DFT results

ZnNiY₂, (110) slab, around 10 angstroms thick, outermost yttrium swapped out for scandium by r²SCAN → workfunction 3.55 eV